* FeSi-type GeRu(001) surface, d_slab = 9.7 Å: LDA (remark: doubtful: it includes the strain energy of another functional's geometry) surface energy γ 2.03 J m⁻²
* rhombohedral ordered In0.5Al0.5N(11-20) surface [R3m, #160], d_slab = 10.0 Å: MACE-MPA-0 (machine-learned potential) surface energy γ 1.29 J m⁻²
* tetragonal CHfNZr(110) surface [P4/mmm, #123], d_slab = 6.9 Å: PBE surface energy γ 1.50 J m⁻²
* cubic MoNb(110) surface [Pm-3m, #221], d_slab = 6.8 Å: PBEsol (remark: doubtful: it includes the strain energy of another functional's geometry) surface energy γ 2.98 J m⁻²
* tetragonal Al2CoNi(110) surface [P4/mmm, #123], d_slab = 6.0 Å: PET-OMat-S (machine-learned potential) surface energy γ 1.77 J m⁻²
* orthorhombic Co2MoTa3(110) surface [Fmm2, #42], d_slab = 4.3 Å: MACE-MPA-0 (machine-learned potential) surface energy γ 2.49 J m⁻²
* trigonal ordered Al0.5Ga0.5P(11-20) surface [P3m1, #156], d_slab = 7.8 Å: PBE surface energy γ 0.72 J m⁻²
* stishovite (O2Si), (110) slab, d_slab = 15.0 Å: PBE+D3 (remark: doubtful: it includes the strain energy of another functional's geometry) surface energy γ 1.66 J m⁻²; vs experimental value: O2Si (phase not stated): mean surface energy = 0.287 J/m² (surface free energy in vacuo)
* wurtzite SeZn(10-10) surface, d_slab = 10.4 Å: PBEsol surface energy γ 0.37 J m⁻²; vs experimental value: SeZn (F-43m): surface energy = 0.6 J/m² ((110) face, fracture energy, fracture experiments)
* ScAlN2 [R-3m], (10-10) surface, 5.3 Å film: r2SCAN (remark: doubtful: it includes the strain energy of another functional's geometry) surface energy γ 3.10 J m⁻²
* Heusler GeLiPd2(110) surface, d_slab = 6.4 Å: WC (remark: doubtful: it includes the strain energy of another functional's geometry) surface energy γ 1.01 J m⁻²
* orthorhombic ordered W0.5Mo0.5Ge0.5Si1.5(010) surface [Amm2, #38], d_slab = 4.6 Å: PBE surface energy γ 1.99 J m⁻²